First-principles data

Crystal & System & Functional & Remark & Isotropic part of the ²⁹Si hyperfine tensor [MHz] & Anisotropic HF interaction constant b for ²⁹Si (defined by A∥ = a + 2b) [MHz] \\
\hline
elemental silicon (Si) & Sc_i, charge 0, spin 3/2, about Td symmetry, nucleus: Si with 4 Si at 2.32 to 2.45 Å and 1 Sc at 2.51 Å, 2.51 Å from the atom with the most spin, mean of 4 alike & PBEsol on HSE06 geometries & the ground state is unsure; sensitive to the k-mesh; the isotropic part lacks core polarization & -20.3 & -0.53 \\